Calculated properties

r²SCAN+rVV10 run on CdI2-type magnesium diiodide(01-13) slab finished: surface energy = 0.20 J/m2
r²SCAN run on orthorhombic HfTi2C(1 3 0) slab [Cmmm] finished: surface energy = 2.11 J/m2
r²SCAN run on orthorhombic Hf3NiP2 [Pnma] finished: density = 11.24 g/cm³, energy above competing phases = 43 meV/atom, cohesive energy = 6.21 eV/atom, states at Fermi level = 0.44 per eV per atom
r²SCAN run on forsterite (dimagnesium silicate) finished: bulk modulus = 132 GPa; vs expt.: bulk modulus = 129 GPa (olivine, adiabatic)
r²SCAN run on orthorhombic potassium cuprate(III) [Cmcm] finished: bulk modulus = 41 GPa
r²SCAN+rVV10 run on hexagonal Na2OsO4(11-20) slab [P-62m] finished: surface energy = 0.65 J/m2
the RPA on formation and cohesion (on r²SCAN's orbitals) run on tetragonal LaPd2Sb2 [P4/nmm] finished: formation energy by the RPA = -0.928 eV per atom
r²SCAN run on tetragonal Zr4CuGe [I422] finished: net moment = 0.00 μB/atom